Computed values

Within HSE06, Mo$_{2}$F$_{5}$ (C2/c) (cell parameters taken from Cr$_{2}$F$_{5}$) is found to have a net spin moment of 1.00 Bohr magnetons per atom.

A 2D slab of AsNbS$_{4}$ was studied in r2SCAN (remark: doubtful), where its vacuum work function equals 5.87 eV.

Within PBEsol, K$_{2}$GeAs$_{2}$ (Ibam) ((001) biaxial strain, ε = +2%) is found to have a conduction-band effective mass of 1.06 m_0.

Within PBEsol, SnInAu$_{3}$Cu$_{3}$ (Pmm2) is found to have a density of states within about 0.2 eV of the Fermi energy of 0.331 states/eV per atom.

Within PBEsol, TiRu (Pm-3m) (on the lattice of TiFe) (remark: without LO-TO splitting) is found to have a highest-frequency Γ mode without LO–TO splitting of 304 cm-1.

rhombohedral WS$_{2}$ (at 4.5 GPa) was studied in GLLB-SC, where its computed minimum direct band gap equals 2.307 eV. Experimentally, WS2 (3R, R3m) at ambient pressure has a smallest direct gap of 2.06 eV (77 K, A exciton transition energy, exciton binding not added).

ordered MnSe$_{0.5}$Te$_{0.5}$ (P2/m) was studied in PET-OMat-S (machine-learned potential), where its E$_{form}$ equals -0.18 eV/atom.

Within PBEsol, AlMgNaS$_{3}$ (C2/c) (remark: without LO-TO splitting) is found to have a highest-frequency Γ mode without LO–TO splitting of 540 cm-1.

PtPd2CoSi4 (Pm) was studied in LDA, where its volume per atom equals 13.6 Å³/atom.

InAl2N3 (P3m1) (+3% uniaxial strain along [11-20]) was studied in PBE0, where its computed band-gap energy equals 2.84 eV.

Within PBE, IrMgBa$_{2}$O$_{6}$ (Fm$\bar{3}$m) (remark: not the ground state) is found to have a lattice parameter along the a axis of 8.176 Å, a mass density of 7.136 g/cm^3, an average nearest-neighbor distance ⟨d$_{NN}$⟩ of 2.167 Å, a minimum first-shell distance around O of 1.967 Å and a distance from oxygen to the furthest atom in its first coordination sphere of 2.121 Å.

Within PBEsol, Zr$_{4}$CN$_{2}$ (I4/mmm) is found to have a lattice parameter along the a axis of 4.572 Å, a unit-cell edge length c of 9.291 Å, a mass density of 6.926 g/cm^3, an average nearest-neighbor distance ⟨d$_{NN}$⟩ of 2.254 Å, a minimum first-shell distance around Zr of 2.210 Å and a distance from zirconium to the furthest atom in its first coordination sphere of 2.323 Å.

FeSbS$_{2}$Te$_{2}$ (P$\bar{6}$m2) was studied in PBEsol, where its lattice parameter along the a axis equals 3.228 Å, its unit-cell edge length c equals 14.27 Å, its mass density equals 6.409 g/cm^3 and its average nearest-neighbor distance ⟨d$_{NN}$⟩ equals 2.753 Å.

Within PBEsol, BiLiCs$_{2}$Cl$_{6}$ (Fm$\bar{3}$m) (at 4 GPa) is found to have a lattice parameter along the a axis of 10.07 Å, a mass density of 4.519 g/cm^3 and an average nearest-neighbor distance ⟨d$_{NN}$⟩ of 2.656 Å.

Ni$_{8}$PtMn$_{3}$ (C2/m) was studied in MACE-MPA-0 (machine-learned potential), where its incompressibility equals 191 GPa.

BaSnZrNbO6 (P4mm) was studied in SevenNet-0 (machine-learned potential), where its E$_{form}$ equals -2.56 eV/atom.